an Al1 B1 N2(11-20) slab in R3m, no. 160 (film thickness 4.3 Å) was studied in PW91 (remark: doubtful: it includes the strain energy of another functional's geometry), where its surface energy equals 1.85 J/m2.
Within PET-OMat-S (machine-learned potential), an ordered GaAs0.8Sb0.2(100) slab in Imm2, no. 44 (film thickness 8.2 Å) is found to have a surface energy of 0.50 J/m2.
Within DFT-LDA, a cristobalite SiO2(001) slab in P41212, no. 92 (film thickness 8.6 Å) is found to have a surface energy of 2.29 J/m2. When SiO2 (amorphous) is measured, the mean surface energy is 0.27 J/m² (surface enthalpy).
Within PET-OMat-S (machine-learned potential), the (110) surface of L10 TiGa in P4/mmm (3.9 Å film) is found to have a surface energy of 1.34 J/m2.
Within DFT (PBE), a Se1 Te2 Zn3(11-20) slab in P3m1, no. 156 (film thickness 4.3 Å) is found to have a surface energy of 0.18 J/m2.
Within optB88-vdW, a K1 Se2 V1(001) slab in C2/c, no. 15 (film thickness 5.2 Å) is found to have a surface energy of 0.79 J/m2.
a C2 Ta1 V1(110) slab in P4/mmm, no. 123 (film thickness 4.4 Å) was studied in PET-OMAD-S (machine-learned potential), where its surface energy equals 1.62 J/m2.
Within DFT-LDA, a MoSi2-type Ti2Zn(001) slab in I4/mmm, no. 139 (film thickness 21.4 Å) (remark: doubtful: it includes the strain energy of another functional's geometry) is found to have a surface energy of 2.65 J/m2.
Within DFT (PBE), a cotunnite-type CaH2(010) slab in Pnma, no. 62 (film thickness 8.9 Å) is found to have a surface energy of 0.65 J/m2.
Within PET-OMat-S (machine-learned potential), a FeB-type HfSi(001) slab (film thickness 10.5 Å) is found to have a surface energy of 2.20 J/m2.
The (010) surface of marcasite FeTe2 in Pnnm (15.4 Å film) was studied in DFT (PBE) (remark: doubtful: it includes the strain energy of another functional's geometry), where its surface energy equals 0.88 J/m2.
Within DFT-LDA, a rutile GeO2(100) slab in P42/mnm, no. 136 (film thickness 8.8 Å) is found to have a surface energy of 1.41 J/m2.
a NaCl-type LuBi(001) slab (film thickness 9.3 Å) was studied in MACE-MPA-0 (machine-learned potential), where its surface energy equals 0.46 J/m2.
a Ge1 Mg1 P2(010) slab in Pna21, no. 33 (film thickness 12.2 Å) was studied in PBE+D3(BJ) (remark: doubtful: it includes the strain energy of another functional's geometry), where its surface energy equals 0.85 J/m2.
a Cu3Au-type Pt3Mn(111) slab (film thickness 11.3 Å) was studied in RPBE (remark: doubtful: it includes the strain energy of another functional's geometry), where its surface energy equals 1.38 J/m2.
a Hf1 O4 Si1(010) slab in Cmmm, no. 65 (film thickness 9.8 Å) was studied in SevenNet-0 (machine-learned potential), where its surface energy equals 1.28 J/m2.
a θ-Al2O3(100) slab in C2/m, no. 12 (film thickness 11.6 Å) was studied in rigid-ion Morse (force field), where its surface energy equals 1.72 J/m2. Measurements on Al2O3 (phase not stated) find a mean surface energy of 0.905 J/m² (polycrystal).
Within PET-OMat-S (machine-learned potential), an ordered In0.4Ga0.6As(100) slab in C2, no. 5 (film thickness 18.5 Å) is found to have a surface energy of 0.69 J/m2.
Within DFT (PBE), an Ag1 In1 Te2(110) slab in I-42d, no. 122 (film thickness 9.1 Å) is found to have a surface energy of 0.23 J/m2.
Within DFT (PBEsol), a Ge2 Si2 Ti1 V1(110) slab in F222, no. 22 (film thickness 10.3 Å) is found to have a surface energy of 2.23 J/m2.
Within DFT (PBE), a w-BN(10-10) slab (film thickness 6.6 Å) (remark: doubtful: it includes the strain energy of another functional's geometry) is found to have a surface energy of -0.58 J/m2.
an In1 Li1 O2(110) slab in I41/amd, no. 141 (film thickness 7.7 Å) was studied in DFT (r2SCAN), where its surface energy equals 1.69 J/m2.
The (100) surface of Pb2CdAs2 in Cmc21 (4.5 Å film) was studied in DFT (PBEsol) (remark: doubtful: it includes the strain energy of another functional's geometry), where its surface energy equals 0.45 J/m2.
a Cd4 Pb1 S5(010) slab in C2/m, no. 12 (film thickness 5.8 Å) was studied in DFT (PBEsol), where its surface energy equals 0.78 J/m2.
The (100) surface of ZrCuSiP in P4/nmm (7.1 Å film) was studied in PBE+rVV10L (remark: doubtful: it includes the strain energy of another functional's geometry), where its surface energy equals 2.04 J/m2.
Within DFT (PBEsol), a B1 CrN(110) slab (film thickness 8.6 Å) (remark: not the ground state; doubtful: the cells may be in different spin or electronic states, so their differences needn't come from the stated change) is found to have a surface energy of 1.49 J/m2.
a Hg2 Mg1(100) slab in I4/mmm, no. 139 (film thickness 9.8 Å) was studied in DFT (PBE), where its surface energy equals 0.46 J/m2.
Within SevenNet-0 (machine-learned potential), a Fe1 Ni1(100) slab in C2/m, no. 12 (film thickness 16.5 Å) is found to have a surface energy of 1.75 J/m2.
a FeB-type YNi(010) slab (film thickness 6.1 Å) was studied in DFT (PBEsol), where its surface energy equals 1.43 J/m2.
an Au3 Sc1(0001) slab in P63/mmc, no. 194 (film thickness 4.8 Å) was studied in DFT (PBEsol) (remark: doubtful: it includes the strain energy of another functional's geometry), where its surface energy equals 1.21 J/m2.
Within PET-MAD-S 1.6 (machine-learned potential), the (100) surface of IrPtGeSi in Pmn21 (7.2 Å film) is found to have a surface energy of 1.66 J/m2.
Within DFT (r2SCAN), the (110) surface of ZrTiN2 in P4/mmm (6.7 Å film) (remark: doubtful: it includes the strain energy of another functional's geometry) is found to have a surface energy of 1.44 J/m2.